DFT-HSE06 predicts that interstitial scandium (Sc_i) in elemental silicon-I (charge 0, spin 3/2, about Td symmetry, nucleus: Si with 4 Si at 2.32 to 2.35 Å, 4.82 Å from the atom with the most spin, mean of 4 alike) (remark: the ground state is unsure; sensitive to the k-mesh) has a Voronoi spin population of the atom of 0.010 electrons, an atomic s spin population ρs (PAW sphere) of 0.002 electrons, a net p-electron spin within the atom's projector augmented-wave sphere of -0.004 electrons and a d-projected spin magnetization within the atom's PAW sphere of 0.002 electrons.
r²SCAN on HSE06 geometries gives silicon-site chromium (Cr_Si) in 4H-carborundum in P6_3mc, #186 (4H polytype, charge 0, spin 1, on the quasi-cubic site of Si, about C3v symmetry, nucleus: Si with 4 C at 1.88 to 1.89 Å, 3.07 Å from the atom with the most spin, mean of 9 alike) a Voronoi spin population of the atom of 0.010 electrons.